According to Tersoff (force field), SC16 gallium(III) arsenide ((111)-plane biaxial strain: +3%) has an energy relative to the unstrained cell of -3.545 meV/atom and a mean in-plane stress, positive in tension of 4.360 GPa.

According to LDA, SnSiGe2 [Cm] (+2% uniaxial strain along [100]) has an energy relative to the unstrained cell of 3.409 meV/atom and a uniaxial stress, positive in tension of 2.325 GPa.

At the PET-OMat-S (machine-learned potential) level, 4H-germanium [P63/mmc] ((0001)-plane biaxial strain: +3%) shows an energy relative to the unstrained cell of 17.23 meV/atom and a mean in-plane stress, positive in tension of 3.633 GPa.

According to GGA-PBEsol, Cd2STe [P3m1] (+4.5% biaxial (0001) strain at constant perpendicular cell length) has an energy relative to the unstrained cell of 34.88 meV/atom and a mean in-plane stress, positive in tension of 4.021 GPa.